First-principles data

The reaction As-As + HCl → As-Cl + H-As of one molecule with one As-As bond in amorphous phase of As2Se3 (at one 2.53 Å bond picked for a low product, with the attacked As bonded to 2 Se and 1 As, and the leaving As to 1 Se and 2 As at angles of 85° and 95° to the bond, in the product) was studied in r²SCAN+rVV10 (remark: a learned potential made the glass), where its net charge on the attacked As by Bader partitioning equals 0.78 e, its Bader charge on the leaving As atom equals 0.44 e, its Bader effective charge of the Cl atom originating from the molecule equals -0.50 e and its AIM charge on the hydrogen atom being transferred equals -0.21 e.